r2SCAN+rVV10 with HSE06 band edges predicts that neodymium scandate (001) (Pnma) deposited on strontium stannate (001) (Pnma) (remark: 4f levels left out) has a VBO (film − the substrate) of 0.50 eV and a CBO (film − the substrate) of 3.04 eV.
r2SCAN+rVV10 with HSE06 band edges gives iron diphosphide (101) (Pnnm) deposited on barium titanate (100) (P4mm) a VBO (film − the substrate) of 1.98 eV and a CBO (film − the substrate) of 0.31 eV.
r2SCAN+rVV10 with HSE06 band edges predicts that KTbS2(0001) (R-3m) deposited on strontium peroxide (001) (I4/mmm) (remark: 4f levels left out) has a VBO (film − the substrate) of 3.45 eV and a CBO (film − the substrate) of 1.88 eV.
r2SCAN+rVV10 with HSE06 band edges gives zirconia(110) (P21/c) deposited on lithium niobate (11-20) (R3c) a VBO (film − the substrate) of 0.42 eV and a CBO (film − the substrate) of 0.58 eV.